LaAgZnAs2 in P3m1 by HSE06 -> calculated least direct gap 0.82 eV, calculated band gap with spin-orbit coupling 0.68 eV
YZr2Ga in P4/mmm by r2SCAN -> volume 22.1 Å³/atom
Ba6IrO2 in C2/c by r2SCAN+rVV10 -> shear modulus 6 GPa, Young's modulus 15 GPa
Ca2NbO4Br in Pbcm, F on O's site by the study of a defect in HSE06 (on r2SCAN's structures) -> dopant donor level below the conduction-band bottom, by HSE06 1.11 eV, defect's acceptor level by HSE06, above the valence-band top 3.87 eV, defect's deepest level by HSE06, from the nearer band edge 1.11 eV
angelellite (Fe4O3(AsO4)2) in P-1 by r2SCAN+U -> bulk modulus 131 GPa
HfNbB3(101) slab in Cmcm by r2SCAN -> surface energy 3.13 J/m2
MnAm2N3(103) slab in Immm by r2SCAN -> work function 4.08 eV
Nb4GaC2 in Cmcm by r2SCAN -> volume 13.9 Å³/atom
Ho2VO4(PO4) in I-4m2 by r2SCAN -> formation energy -3.31 eV/atom
Ba3W2O9 in R-3c by HSE06 -> net magnetic moment 0.00 μB/atom
LiMgPdSn-type TiFeCoAl(110) slab by r2SCAN+rVV10 -> semilocal electron affinity 4.24 eV, semilocal ionisation energy 4.68 eV
orthorhombic ZrRuP by r2SCAN -> bulk modulus 221 GPa
Mn2FeSn in Imm2 by r2SCAN -> calculated band gap 0.00 eV
AgV2O6 in P-1 by r2SCAN+U -> density 4.87 g/cm³, energy above competing phases 7 meV/atom
Sc7SbS5 in Cmcm by r2SCAN -> net magnetic moment 0.00 μB/atom
CuAl31Bi16Sb16 in C2 by HSE06 -> calculated band gap 0.00 eV
ordered HgSe0.5S0.5(110) slab in P-4m2 by r2SCAN -> ionization energy 5.60 eV
1:2 ordered perovskite Ba3ZnTa2O9 by r2SCAN -> net magnetic moment 0.00 μB/atom
β-Sr2GeN2, neutral N monovacancy, N-rich limit by r2SCAN -> formation energy 1.48 eV
ordered Mg0.2Hg0.8Te in I-4 by HSE06 -> calculated least direct gap 0.63 eV, calculated band gap with spin-orbit coupling 0.34 eV
Zn2In2O5 in R3m by DD-r2SCANH with spin-orbit coupling -> excess of the least direct gap over the band gap by DD-r2SCANH 0.00 eV
PtC8S4F12(100) slab in P2_1/c by r2SCAN+D4 -> surface energy 0.11 J/m2
LuCu5 in F-43m by r2SCAN, from the Fermi surface -> mean plasma frequency 4.10 eV
ordered PbTe0.8Se0.2 in R-3m by HSE06 -> calculated least direct gap 1.01 eV, calculated band gap with spin-orbit coupling 0.13 eV